Calculated properties

[DFT-PBEsol] Mg₁₄Ti₇O₁₂N₉ [No. 164], wavelength: 555, thickness: 200: CIE 1976 colour parameter b* = -11, chroma C* = 15, solar absorptance αs (flat surface) = 64 %, T_vis (daylight, 200 nm thick film) = 7 %, spectral bandwidth of optical hyperbolicity = 0.34 eV, polarization contrast in reflectance at 555 nm = 4 points
[r2SCAN+rVV10] Ni2RhIr2 [C2/m], wavelength: 633, thickness: 10: CIE 1976 colour parameter b* = 1, chroma C* = 1, solar absorptance αs (flat surface) = 23 %, T_vis (daylight, 10 nm thick film) = 11 %, spectral bandwidth of optical hyperbolicity = 0.00 eV, polarization contrast in reflectance at 633 nm = 1 points
[r2SCAN+rVV10] Ba₂MnTe₆ [No. 38], wavelength: 633, thickness: 10: CIE 1976 colour parameter b* = 31, chroma C* = 32, solar absorptance αs (flat surface) = 42 %, T_vis (daylight, 10 nm thick film) = 81 %, spectral bandwidth of optical hyperbolicity = 2.03 eV, polarization contrast in reflectance at 633 nm = 62 points
[DFT-r2SCAN] Cu₃₇Ga₉Si₆ [No. 160], wavelength: 633, thickness: 10: CIE 1976 colour parameter b* = 4, chroma C* = 4, solar absorptance αs (flat surface) = 30 %, T_vis (daylight, 10 nm thick film) = 18 %, spectral bandwidth of optical hyperbolicity = 0.00 eV, polarization contrast in reflectance at 633 nm = 1 points